cotunnite-type CaH2 in No. 62
functional: SevenNet-0 (machine-learned potential)
energy relative to the rutile structure: -121.6 meV/atom

PdF2 in No. 225
functional: RPA@r2SCAN
energy relative to the rutile structure: 197.0 meV/atom